A Sn atom (in C6H18N3Sn; bonded to 3 N, and to Ge of the surface) of reacted Sn(NMe2)4 (split into C6H18N3Sn (on Ge and Si) and C2H6N (on Si)) on clean Si0.5Ge0.5(100)-p(2×2) with buckled dimers (coverage 0.82 per nm²) was studied in r2SCAN+rVV10 (remark: one random arrangement of the alloy; other products may be lower), where its min. Sn-N bond distance equals 2.03 angstrom, its maximum bond distance r_max(Sn–N) equals 2.36 angstrom, its r(Sn_ads–Ge_surf) equals 2.66 angstrom and its z coordinate relative to the highest non-hydrogen atom of the slab without adsorbate equals 1.8 angstrom.